DFT results

- Ti2RuAu in P4/mmm, No. 123, Ta-for-Ti substitution (TaTi), 1 in 16: rev-vdW-DF2 near-Fermi-level density of states (DOS, window half-width ≈ 0.4 eV) 0.860 states/eV per atom